Computed values

We ran r2SCAN on ZnRhMg4 (#140) and found that its reflectivity at 450 nm is 59 %, its reflectivity at 550 nm is 67 %, its reflectivity at 633 nm is 71 % and its reflectivity at 650 nm is 71 %. We ran r2SCAN on ErB2C2 (#127) and found that its reflectivity at 450 nm is 21 %, its reflectivity at 550 nm is 25 %, its reflectivity at 633 nm is 47 % and its reflectivity at 650 nm is 47 %. We ran r2SCAN on Co3Mg2P (#194) and found that its reflectivity at 450 nm is 52 %, its reflectivity at 550 nm is 52 %, its reflectivity at 633 nm is 52 % and its reflectivity at 650 nm is 52 %. We ran r2SCAN on Al4Ga5Ag (#12) and found that its reflectivity at 450 nm is 80 %, its reflectivity at 550 nm is 80 %, its reflectivity at 633 nm is 79 % and its reflectivity at 650 nm is 79 %. We ran r2SCAN on Zr3Y (#63) and found that its reflectivity at 450 nm is 60 %, its reflectivity at 550 nm is 62 %, its reflectivity at 633 nm is 61 % and its reflectivity at 650 nm is 60 %. When Mo6W3V2Nb (#65) is calculated with r2SCAN, the reflectivity at 450 nm is 59 %, the reflectivity at 550 nm is 58 %, the reflectivity at 633 nm is 60 % and the reflectivity at 650 nm is 61 %. We ran r2SCAN on Ru3TbB2 (#191) and found that its reflectivity at 450 nm is 44 %, its reflectivity at 550 nm is 43 %, its reflectivity at 633 nm is 59 % and its reflectivity at 650 nm is 62 %. When Zr2MoPt (P4/mmm) is calculated with r2SCAN, the reflectivity at 450 nm is 61 %, the reflectivity at 550 nm is 58 %, the reflectivity at 633 nm is 56 % and the reflectivity at 650 nm is 56 %. When Sn2Au2Ba (#129) is calculated with r2SCAN, the reflectivity at 450 nm is 49 %, the reflectivity at 550 nm is 50 %, the reflectivity at 633 nm is 55 % and the reflectivity at 650 nm is 55 %. When Mo3ZrB2C2 (#38) is calculated with r2SCAN, the reflectivity at 450 nm is 49 %, the reflectivity at 550 nm is 52 %, the reflectivity at 633 nm is 53 % and the reflectivity at 650 nm is 53 %. We ran r2SCAN on Pd2YBaP2 (#164) and found that its reflectivity at 450 nm is 29 %, its reflectivity at 550 nm is 48 %, its reflectivity at 633 nm is 49 % and its reflectivity at 650 nm is 48 %. We ran r2SCAN on SnSiP3 (#62) and found that its reflectivity at 450 nm is 42 %, its reflectivity at 550 nm is 40 %, its reflectivity at 633 nm is 45 % and its reflectivity at 650 nm is 45 %.